Calculations on an O atom (bonded to 1 Ga and 2 Zn; 2.62 Å from the defect) at an O vacancy (charge +2; the missing O was bonded to 2 In and 2 Zn; nearest metals Zn at 1.9 Å, Zn at 2.3 Å, In at 2.3 Å, In at 3.0 Å and Zn at 3.3 Å) in reduced-density amorphous InGaZnO$_4$ (ρ = 4.75 g cm⁻³) with DFT-r2SCAN (remark: such values missed their lab check; a learned potential made the glass; the structure isn't a minimum in HSE06; includes a lasting rearrangement of the glass) yield a ¹⁷O NMR quadrupolar coupling parameter C_Q of 5.55 MHz and an electric field gradient asymmetry parameter of 0.88.